LaIr$_2$Al$_3$ (space group C2/m, no. 12) was studied in r2SCAN, where its interband ε$_2$ at 3 eV equals 12 and its interband ε$_2$ at 5 eV equals 7.8.
Within r²SCAN shifted to the HSE06 gap, Ba$_2$BN$_2$Cl (space group I4$_1$32, no. 214) is found to have a refractive index extrapolated to infinite wavelength of 1.93, a high-frequency dielectric constant ε$_∞$ of 3.74, a real part of the complex refractive index at 589 nm of 1.99, an Abbe's number of 24, a direct-transition absorption onset at α = 1 × 10⁴ cm⁻¹ of 4.19 eV and a computed absorption edge offset above E$_g$ of 0.30 eV.
Li$_2$CeNpF$_8$ (space group I$\bar{4}$, no. 82) was studied in r²SCAN+U, where its gap to the next-higher conduction band in the same spin channel equals 0.01 eV, its valence-band density-of-states effective mass equals 40 m_e, its effective density of states for holes at T = 300 K equals 6.2e+21 cm^-3 and its separation of the two highest valence bands in the VBM spin channel equals 0.05 eV.
Within r²SCAN+rVV10, In$_4$As$_3$P (space group Pmm2, no. 25) is found to have a pressure derivative of the band gap of 87.3 meV/GPa, a computed derivative of the band gap with respect to ln V of -5.47 eV, a computed volume deformation potential of the minimum direct band gap of -5.47 eV and an inverse volume compressibility of 62.7 GPa.